Relaxed structures from a DFT study of C on O's site next to Ga on In's site in In2O3 (Ia-3)

They can include metastable forms, forms that only their symmetry keeps from distorting, and reference structures, such as a clean host or a free molecule. Many lattices were held, and may come from another functional. Learned potentials proposed many of the starting structures, and made any amorphous part.

A supercell with the defect (1 C, 1 Ga, 31 In and 47 O atoms, charge +4), relaxed in r2SCAN:
80
Lattice="0 10.157 0 0 0 -10.157 -10.157 0 0" pbc="T T T"
In -10.15 0.094 -10.052
In -5.005 5.039 -10.15
In -10.146 4.957 -9.989
In -2.645 7.358 -10.033
In -7.492 7.853 -9.974
O -6.507 1.331 -9.213
O -3.61 3.74 -9.205
O -1.41 8.845 -9.199
O -8.713 6.366 -9.045
O -3.752 0.978 -8.77
O -1 1.482 -8.834
O -9.113 3.568 -8.81
O -4.141 6.497 -8.791
O -5.995 8.761 -8.795
O -6.386 4.098 -8.744
O -1.357 6.071 -8.733
O -8.791 9.179 -8.743
In -5.061 2.533 -7.98
In -10.151 7.623 -7.939
In -2.232 0.028 -7.654
In -7.261 0.049 -7.641
In -7.884 5.017 -7.575
In -2.924 5.077 -7.629
In -0.01 2.529 -7.297
In -5.065 7.643 -7.271
O -1.384 4.079 -6.587
O -8.812 1.003 -6.535
O -6.404 6.086 -6.505
O -3.758 9.217 -6.538
O -6.051 1.463 -6.429
O -4.144 3.674 -6.427
O -0.968 8.732 -6.429
O -9.191 6.522 -6.227
O -1.468 1.372 -6.102
O -6.493 8.894 -6.067
O -8.748 3.759 -6.03
O -3.671 6.407 -6.012
In -0.032 0.113 -5.188
In -0.123 5.014 -5.233
In -7.552 7.382 -5.188
In -2.638 8.001 -5.163
In -5.064 0.051 -5.106
In -7.604 2.207 -5.096
In -2.6 2.876 -5.126
In -5.124 5.07 -5.089
O -3.644 1.341 -4.114
O -6.53 3.754 -4.088
O -1.3 6.464 -4.132
O -8.815 8.729 -4.1
O -9.188 1.386 -3.76
O -0.965 3.692 -3.779
O -1.419 9.278 -3.814
O -6.409 0.974 -3.672
O -3.764 4.141 -3.67
O -6.32 6.506 -3.686
O -4.156 8.707 -3.748
Ga -0.232 7.883 -3.549
In -5.06 2.524 -2.901
In -7.923 0.031 -2.587
In -2.204 5.04 -2.576
In -2.913 0.004 -2.532
In -7.16 4.994 -2.429
In -0.005 2.526 -2.23
In -5.115 7.629 -2.197
C -10.128 7.546 -1.69
O -8.821 4.168 -1.478
O -1.318 0.944 -1.44
O -4.11 1.42 -1.363
O -3.584 6.11 -1.42
O -6.581 9.116 -1.395
O -5.993 3.603 -1.314
O -0.665 6.628 -1.147
O -9.345 8.323 -1.069
O -8.739 1.277 -1.007
O -1.383 3.795 -0.999
O -3.718 8.827 -0.977
O -6.411 6.383 -0.921
In -5.11 0.026 -0.027
In -2.552 2.201 -0.038
In -7.581 2.848 -0.013

A supercell with the defect (1 C, 1 Ga, 31 In and 47 O atoms, charge +4), relaxed in HSE06:
80
Lattice="0 10.157 0 0 0 -10.157 -10.157 0 0" pbc="T T T"
In -0.002 0.097 -10.052
In -5.003 5.037 -10.139
In -10.132 4.959 -9.994
In -2.649 7.357 -10.032
In -7.491 7.852 -9.976
O -6.507 1.326 -9.207
O -3.608 3.741 -9.2
O -1.419 8.846 -9.197
O -8.701 6.366 -9.035
O -3.752 0.988 -8.772
O -1.006 1.48 -8.835
O -9.112 3.57 -8.817
O -4.132 6.495 -8.786
O -6.003 8.759 -8.794
O -6.384 4.087 -8.74
O -1.349 6.075 -8.739
O -8.798 9.179 -8.745
In -5.06 2.531 -7.974
In -10.151 7.625 -7.942
In -2.238 0.029 -7.655
In -7.268 0.048 -7.642
In -7.878 5.017 -7.575
In -2.917 5.077 -7.63
In -0.01 2.53 -7.303
In -5.07 7.639 -7.272
O -1.384 4.072 -6.59
O -8.818 1.009 -6.536
O -6.402 6.086 -6.497
O -3.766 9.213 -6.541
O -6.062 1.461 -6.429
O -4.135 3.674 -6.428
O -0.975 8.733 -6.433
O -9.184 6.52 -6.224
O -1.469 1.372 -6.108
O -6.5 8.89 -6.072
O -8.753 3.762 -6.04
O -3.672 6.407 -6.015
In -0.036 0.115 -5.194
In -0.131 5.018 -5.245
In -7.555 7.384 -5.185
In -2.644 8.004 -5.169
In -5.07 0.049 -5.108
In -7.607 2.213 -5.1
In -2.601 2.872 -5.126
In -5.122 5.063 -5.093
O -3.652 1.34 -4.113
O -6.525 3.753 -4.084
O -1.283 6.471 -4.123
O -8.831 8.72 -4.087
O -9.183 1.383 -3.763
O -0.971 3.7 -3.784
O -1.435 9.29 -3.828
O -6.411 0.982 -3.677
O -3.765 4.134 -3.674
O -6.339 6.504 -3.68
O -4.159 8.705 -3.75
Ga -0.256 7.906 -3.532
In -5.059 2.52 -2.901
In -7.916 0.041 -2.589
In -2.207 5.032 -2.579
In -2.919 0.008 -2.532
In -7.141 4.985 -2.42
In -0.002 2.528 -2.235
In -5.118 7.632 -2.198
C -10.139 7.554 -1.676
O -8.804 4.157 -1.485
O -1.32 0.954 -1.443
O -4.105 1.417 -1.361
O -3.573 6.109 -1.416
O -6.586 9.117 -1.394
O -5.986 3.597 -1.306
O -0.642 6.61 -1.154
O -9.345 8.308 -1.054
O -8.744 1.271 -1.01
O -1.369 3.794 -1.005
O -3.726 8.824 -0.982
O -6.395 6.383 -0.919
In -5.107 0.025 -0.02
In -2.551 2.206 -0.04
In -7.579 2.841 -0.01

A supercell with the defect (1 C, 1 Ga, 31 In and 47 O atoms, charge +4), relaxed in PBEsol:
80
Lattice="0 10.157 0 0 0 -10.157 -10.157 0 0" pbc="T T T"
In -10.149 0.097 -10.051
In -5.005 5.037 -10.149
In -10.143 4.952 -9.985
In -2.65 7.355 -10.03
In -7.49 7.852 -9.969
O -6.505 1.331 -9.211
O -3.611 3.739 -9.2
O -1.406 8.842 -9.202
O -8.714 6.364 -9.043
O -3.75 0.982 -8.775
O -1.003 1.481 -8.832
O -9.109 3.566 -8.806
O -4.144 6.494 -8.788
O -5.995 8.766 -8.793
O -6.388 4.095 -8.746
O -1.36 6.073 -8.739
O -8.792 9.178 -8.745
In -5.061 2.534 -7.98
In -10.152 7.623 -7.943
In -2.231 0.028 -7.657
In -7.262 0.049 -7.641
In -7.886 5.017 -7.572
In -2.926 5.08 -7.626
In -0.012 2.531 -7.293
In -5.068 7.642 -7.268
O -1.385 4.078 -6.586
O -8.811 1.008 -6.535
O -6.406 6.086 -6.5
O -3.761 9.22 -6.54
O -6.055 1.462 -6.43
O -4.145 3.679 -6.426
O -0.973 8.735 -6.434
O -9.187 6.519 -6.24
O -1.469 1.373 -6.104
O -6.493 8.892 -6.07
O -8.753 3.759 -6.028
O -3.678 6.41 -6.014
In -0.031 0.112 -5.193
In -0.126 5.022 -5.235
In -7.557 7.382 -5.186
In -2.639 8.005 -5.167
In -5.064 0.052 -5.107
In -7.605 2.207 -5.095
In -2.6 2.88 -5.124
In -5.127 5.071 -5.085
O -3.645 1.342 -4.112
O -6.529 3.752 -4.084
O -1.301 6.47 -4.134
O -8.823 8.729 -4.099
O -9.185 1.382 -3.759
O -0.966 3.7 -3.777
O -1.425 9.289 -3.823
O -6.41 0.977 -3.676
O -3.762 4.141 -3.672
O -6.322 6.503 -3.687
O -4.155 8.711 -3.748
Ga -0.244 7.894 -3.537
In -5.058 2.524 -2.904
In -7.922 0.029 -2.588
In -2.2 5.044 -2.576
In -2.915 0.004 -2.531
In -7.16 4.99 -2.426
In -0.004 2.525 -2.229
In -5.118 7.629 -2.199
C -10.132 7.542 -1.686
O -8.816 4.158 -1.47
O -1.318 0.945 -1.438
O -4.107 1.417 -1.364
O -3.584 6.111 -1.416
O -6.582 9.115 -1.39
O -5.988 3.602 -1.313
O -0.656 6.6 -1.162
O -9.334 8.307 -1.064
O -8.74 1.273 -1.009
O -1.377 3.791 -1
O -3.721 8.823 -0.981
O -6.408 6.383 -0.922
In -5.109 0.027 -0.028
In -2.551 2.202 -0.04
In -7.58 2.848 -0.015

A supercell with the defect (1 C, 1 Ga, 31 In and 47 O atoms, charge +4), relaxed in RPBE:
80
Lattice="0 10.157 0 0 0 -10.157 -10.157 0 0" pbc="T T T"
In -10.141 0.096 -10.051
In -0.002 4.948 -9.98
In -2.646 7.358 -10.03
In -7.486 7.85 -9.964
O -6.516 1.333 -9.219
O -3.599 3.746 -9.207
O -1.407 8.848 -9.201
O -8.714 6.357 -9.05
O -3.754 0.974 -8.768
O -0.997 1.493 -8.837
O -9.11 3.554 -8.814
O -4.153 6.501 -8.794
O -5.982 8.764 -8.796
O -6.381 4.104 -8.746
O -1.36 6.072 -8.724
O -8.79 9.176 -8.735
In -5.057 2.536 -7.985
In -10.149 7.62 -7.936
In -2.225 0.027 -7.656
In -7.255 0.054 -7.643
In -7.884 5.012 -7.576
In -2.93 5.082 -7.621
In -0.011 2.529 -7.288
In -5.061 7.647 -7.264
O -1.373 4.086 -6.592
O -8.815 0.998 -6.543
O -6.401 6.085 -6.515
O -3.755 9.223 -6.542
O -6.045 1.476 -6.425
O -4.152 3.672 -6.418
O -0.963 8.721 -6.416
O -9.198 6.532 -6.22
O -1.479 1.367 -6.096
O -6.496 8.904 -6.065
O -8.735 3.761 -6.022
O -3.665 6.403 -6.002
In -0.031 0.111 -5.181
In -0.106 5.01 -5.216
In -7.55 7.382 -5.191
In -2.631 8.002 -5.154
In -5.055 0.056 -5.104
In -7.602 2.199 -5.094
In -2.599 2.887 -5.121
In -5.129 5.077 -5.079
O -3.626 1.339 -4.109
O -6.552 3.765 -4.093
O -1.313 6.448 -4.133
O -8.793 8.739 -4.103
O -9.186 1.393 -3.76
O -0.964 3.68 -3.777
O -4.159 8.699 -3.752
O -1.399 9.27 -3.788
O -6.401 0.971 -3.66
O -3.77 4.153 -3.657
O -6.319 6.517 -3.69
Ga -0.203 7.856 -3.565
In -5.062 2.531 -2.907
In -7.926 0.02 -2.586
In -2.196 5.051 -2.573
In -2.909 10.155 -2.529
In -7.196 5.008 -2.446
In -0.007 2.523 -2.227
In -5.116 7.625 -2.197
C -10.108 7.524 -1.706
O -8.858 4.19 -1.5
O -1.306 0.934 -1.445
O -4.112 1.432 -1.362
O -3.595 6.114 -1.427
O -6.573 9.115 -1.394
O -6.006 3.607 -1.326
O -0.678 6.623 -1.161
O -9.333 8.32 -1.085
O -8.726 1.277 -1.006
O -1.398 3.795 -0.994
O -3.707 8.83 -0.977
O -6.433 6.377 -0.925
In -5.113 0.031 -0.037
In -2.552 2.197 -0.042
In -7.581 2.857 -0.025
In -5.005 5.037 -0.007
